First-principles data

1. h-BN (space group P6_3/mmc), Be_{B}-C_{B}, at the measured lattice, charge -1, spin 1/2, about Cs symmetry, nucleus: B with 3 N at 1.41 to 1.48 Å, 2.47 Å from the atom with the most spin: DFT-HSE06 (remark: in a test radical the isotropic part was over 25% off the all-electron value) principal ¹¹B hyperfine value (smallest in size) 1.04 MHz, principal ¹¹B hyperfine value (middle in size) -1.30 MHz, principal ¹¹B hyperfine value (largest in size) 16.3 MHz, core-polarization part of the isotropic ¹¹B hyperfine coupling -8.73 MHz